First-principles data

Formula; Symmetry; Theory; Plasma frequency ωp [eV]; RMS Fermi velocity [×10⁵ m/s]; ρλ [×10⁻¹⁶ Ω m²]; Minimum plasma frequency [eV]; Plasma frequency along the direction where it is highest [eV]; ρ0λ along the best axis [×10⁻¹⁶ Ω m²]
LaCrFeP₂; I-4m2; r2SCAN; 2.70; 4.17; 31.3; 2.13; 2.94; 27.1
Ta₂Ni₉Al; P4/mmm; r2SCAN; 2.16; 1.81; 22.2; 1.54; 2.41; 17.6
La₆Co₂Cu; Immm; r2SCAN; 1.91; 2.16; 32.4; 1.87; 1.98; 30.8
Sc₅Cr₂C₇; Cmmm; r2SCAN; 1.86; 2.73; 40.9; 1.16; 2.21; 29.9